V5Pd2 (I4/mmm) | r²SCAN | formation energy -0.17 eV/atom